Calculated properties

r²SCAN+rVV10 predicts that the reaction O-H* + Mo(C6H6)2 → O-Mo(C6H6)(C6H6·H)* on native oxide of tungsten, modeled as amorphous WO3 with 4.1 OH per nm² (1.46 nm² supercell) (remark: this method missed its lab check on barriers; a lower path may exist; a spin crossing wasn't calculated; a structure isn't fully relaxed; one patch of a glass that a learned potential made; the path was followed in a higher electronic state) has a ΔE_TS (vs. separated reactants) of -0.25 eV.

rev-vdW-DF2//r²SCAN+rVV10 gives the etch step (*Ge)2SiCl2 → the surface without it + SiCl2(g) (SiCl2 leaving; once the site has reacted with 1 Cl2; Ge in place of two of the site's Si neighbours) on Cl-terminated Si(100)-(2×1), one Cl per dimer atom (1.18 nm² surface cell) (remark: r2SCAN+rVV10 missed its lab check on desorption; includes the strain of a crowded layer) a ΔE to the separated products of 0.75 eV and a ΔE_des of the gaseous product of 0.29 eV.

DFT-HSE06 gives the N_{i} defect in zinc oxide (ZnO) (charge +2, spin 1/2, about Cs symmetry, nucleus: N with 2 O at 1.33 to 1.36 Å and 1 Zn at 1.97 Å, part of the defect and with the most spin) (remark: this charge is never the stable one) a p-orbital spin population in the atom's PAW sphere of 0.483 electrons.

ωB97M(2)//PBE0-D3(BJ) gives the gas-phase reaction Fe(MeCp)2 → Fe(MeCp) + MeCp (remark: not checked against measurements; far from the other functionals; a ground state's spin is unsure) a bond-breaking enthalpy at 298 K of 623.8 kJ mol⁻¹.

rev-vdW-DF2 gives an ordered monolayer of the silanetriol C12H28O3Si (O-H* + R-Si(OH)3 → O-Si(OH)2R* + H2O, R = dodecyl) on β-Si3N4(0001) surface with 6.0 OH/nm² and 6.0 NH/nm² (coverage 4 molecules nm⁻², 2 per surface cell) (remark: this kind of calculation missed its lab check; such changes were mostly too negative; the silanes aren't cross-linked) a work function change upon coating (vacuum level shift, no band bending) of -1.65 eV.

r²SCAN+rVV10 predicts that one Pd atom on free-standing monolayer h-BN with a six-atom hole (one ring) (where it lands) (remark: this method missed its lab check) has a vertical distance from the sheet midplane of 0.01 Å.

r²SCAN+rVV10 gives BuNH2 adsorbed on Si0.5Ge0.5(100)-(2×1), with one H on each dimer atom (coverage 0.82 per nm², intact) (remark: not checked against measurements; one random arrangement of the alloy) an E_ads (negative for stable adsorption) of -0.41 eV.

RPBE//rev-vdW-DF2 predicts that the reaction Al(CH3CH(CH3)O)* → Al* + CH3CH(CH3)O* on Al-terminated γ-TiAl(110) (remark: the saddle has no imaginary mode on a rigid slab) has a forward activation barrier from the adsorbed reactant of 1.12 eV.

DFT-HSE06 gives oxygen vacancies in indium gallium zinc oxide (ZnInGaO4) (space group No. 160) (modeled as an ordered structure, defect of charge +2 at the oxygen site surrounded by 1 Zn and 3 In atoms) (remark: its small supercell probably lowers the symmetry; a lower structure may have been missed; this charge state may not be the stable one) a minimum vacancy-to-zinc distance d_min of 2.33 Å, a vacancy–In distance (2 nearest In atoms) of 2.41 Å and a d(vacancy–In) for the 3rd closest In of 2.42 Å.

r²SCAN+rVV10 gives a surface W atom (bonded to 10 W, and to Cl of the adsorbate; 0.1 Å above the adsorbate-free surface's top heavy atom) beside intact adsorbed SiMe3Cl on bare W(110) (coverage 0.88 per nm²) (remark: at best metastable, as a reacted form is lower) a shortest W–W bond of 2.75 Å, an upper end of the W–W bond-length range of 3.18 Å and a substrate–adsorbate bond distance d(W–Cl) of 2.64 Å.

HSE06 (partly with r²SCAN force constants) + T-matrix and Boltzmann transport predicts that the Zn_{Cd} defect in cadmium telluride (CdTe) (with 1 × 10²⁰ cm⁻³ of charge-neutral defects) (remark: the same calculation in r2SCAN missed its lab check; a lower structure may have been missed; this charge state may not be the stable one) has an average phonon-defect relaxation rate 1/τ at 0.5 THz, force-constant change only of 0.061 ns⁻¹, an average phonon-defect relaxation rate 1/τ at 1 THz, force-constant change only of 3.5 ns⁻¹ and an average phonon-defect relaxation rate 1/τ at 1.5 THz, force-constant change only of 11 ns⁻¹.

DFT-PBEsol gives orthorhombic CuS (space group Cmcm) (r2SCAN structure, axes a < b < c) a resistivity–mean free path product for transport along a, constant-λ approximation of 15.4 ×10⁻¹⁶ Ω m², a ρ₀λ product along b (constant mean free path approximation) of 15.7 ×10⁻¹⁶ Ω m², a resistivity–mean free path product for transport along c, constant-λ approximation of 124 ×10⁻¹⁶ Ω m² and a ratio λ/⟨σ⟩ of mean free path to direction-averaged conductivity (constant λ) of 22.0 ×10⁻¹⁶ Ω m².